DFT results

orthorhombic Sc2InN3 (#71) (+2% strain applied along the [100] axis) was studied in MS0, where its volume equals 12 Å³ per atom.
trigonal ordered Hf0.5Ti0.5SeTe (#164) (+0.5% strain applied along the [11-20] axis) was studied in rVV10, where its density of states within about 0.2 eV of the Fermi level equals 0.519 states/eV per atom, its energy relative to the unstrained cell equals 0.140 meV/atom and its uniaxial stress, positive in tension equals 0.390 GPa.
Within PBEsol, rhombohedral LaAuO2 (#166) (+1% isotropic strain within the (0001) plane) is found to have a lowest optical phonon at the zone centre (negative if imaginary) of 81.78 cm⁻¹.
Within r2SCAN, tetragonal ordered Sc0.75Ga0.25N (#139) is found to have a volume of 11 Å³ per atom.
cubic Be2Zn (#227) was studied in HISS+SOC, where its density of states within about 0.2 eV of the Fermi level equals 0.095 states/eV per atom.
tetragonal ordered Ir2NiAl0.5In2.5 (#139) was studied in MACE-MPA-0 (machine-learned potential) (remark: without LO-TO splitting), where its top optical phonon equals 243 cm⁻¹.
Within WC, orthorhombic Sc2Ru3Sn (#65) is found to have a density of states within about 0.2 eV of the Fermi level of 0.717 states/eV per atom.
L21 TiCo2Si was studied in r2SCAN, where its volume equals 12 Å³ per atom.
Mg2HgZn2O5 (R3m) (at 12 GPa) was studied in HSE06, where its calculated smallest direct gap equals 1.302 eV.
Within r²SCAN0, orthorhombic Sr2ZnBi2 (#36) is found to have a calculated band gap of 1.2 eV.
Within MGGAC, Cu3Au-type PtNi3 (+2% (110) biaxial strain, out-of-plane dimension fixed) is found to have a density of states within about 0.2 eV of the Fermi level of 1.170 states/eV per atom, a mean Fermi velocity of 2.824 10⁵ m/s, a spin polarisation near the Fermi level of -73.31 % and a largest spin moment on one atom of 0.917 μB.
Within PBEsol, trigonal Ba3Sc3Ge2SbO14 (#150) (remark: without LO-TO splitting) is found to have a top optical phonon of 790 cm⁻¹.
cubic CaBeGe (#216) was studied in evGW0@r²SCAN, where its calculated band gap equals 1.1 eV.
hexagonal LaAuSi (#186) was studied in MACE-MPA-0 (machine-learned potential) (remark: doubtful), where its energy of formation equals -0.9 eV per atom.
Within r²SCAN+rVV10, tetragonal Ni8Sn (#139) is found to have a density of states within about 0.2 eV of the Fermi level of 1.089 states/eV per atom, a spin polarisation near the Fermi level of -62.81 % and a largest spin moment on one atom of 0.628 μB.
β-HfMo2O8 (+2% isotropic strain within the (001) plane) was studied in PET-OMAD-S (machine-learned potential), where its energy relative to the unstrained cell equals 5.732 meV/atom and its mean in-plane stress, positive in tension equals 3.442 GPa.